Computed values

formula; case; method; remark; result
uncovered (110) face of molybdenum; "surface Mo atom (bonded to 10 Mo, and to N of the adsorbate; 0.2 Å above the adsorbate-free surface's top heavy atom; one of 3 alike) beside intact adsorbed HfCp(NMe2)3, coverage 0.89 × 10¹⁴ cm⁻²"; r²SCAN ΔSCF on r²SCAN+rVV10 geometries; its lab check passed, but had no case like this; "binding energy E_b of the molybdenum 3d5/2 level with respect to the Fermi energy after calibration to one experimental line 227.86 eV; ΔBE(Mo 3d5/2) vs. the substrate peak -0.04 eV; initial-state contribution to the Mo 3d5/2 core-level shift relative to the substrate peak 0.07 eV; final-state contribution to the Mo 3d5/2 core-level shift relative to the substrate peak -0.11 eV"
bare bixbyite In2O3(111); "Mo atom (in ClMoO2; bonded to 2 O and Cl, and to O of the surface) of reacted MoO2Cl2 (split into ClMoO2 (on In and O) and Cl (on In)), coverage 0.56 per nm²"; HSE06 ΔSCF on r²SCAN+rVV10 geometries; "its lab check passed, but had no case like this; its calibration, in a metal, may not carry over; other products may be lower; less sure, as electrons probably drifted into a level that the hole pulls down; functionals disagree widely; less sure for a transition metal in a compound"; binding energy E_b of the molybdenum 3d5/2 level with respect to the vacuum level of the surface without adsorbates (calibrated to one measured line) 238.62 eV